Compound & Space group & System & Method & Workfunction [eV] \\
\hline
Pd6Zn2B & - & (111) film, about 9 Å thick (on the ordered crystal's own axes), with Ni for the outermost Pd & v2-sregTM & 4.9 \\
Al$_5$Ga & P$\bar{6}$m2 & (11$\bar{2}$0) face, 7.1 Å thick & MS0 & 4.2 \\
GaInCa$_3$ & - & slab model of the (001) surface, ~8 Å thick ({110} of the parent tetragonal lattice), outermost Ca replaced by Y & MS-B86bl & 3.3 \\
VInSe$_2$ & P$\bar{6}$m2 & (11$\bar{2}$0) face, 9.8 Å thick & HSE & 4.7 \\
TaReSi & P-62m & (10-10) surface, 5.9 Å film & r2SCAN+SOC & 4.6 \\
CuPdZrMg & F$\bar{4}$3m & (110) face, 11.3 Å thick & LDA & 4.0 \\
La2Au6Al & P-3m1 & (11-20) surface, 6.3 Å film & HSE12 & 4.2 \\
TiCoSn & P63/mmc & (11-20) surface, 8.8 Å film & GGA-PBEsol & 4.6 \\